DFT results

| Compound | Symmetry | Functional | Result |
|---|---|---|---|
| Ba8Zr3Sb4O24 | I4/mmm | r2SCAN | electron effective mass m* 0.59 m_e |
| K2CeUTe4 | P2/m | r2SCAN+rVV10 | abs(m_spin) on Ce (SOC) 1.07 Bohr magnetons; abs(m_spin) on U (SOC) 2.64 Bohr magnetons; total spin magnetic moment with spin-orbit coupling 3.89 μB per formula unit |
| CsYbSe2 | P6_3/mmc | r2SCAN+rVV10 | elastic constant C11 58.5 GPa; elastic constant C12 24.2 GPa; elastic constant C13 25.5 GPa; elastic constant C33 73.1 GPa; elastic constant C44 22.3 GPa |
| CsK3Cu2As2 | Pm | r2SCAN+rVV10 | E(VB) − E(VB−1) 0.29 eV |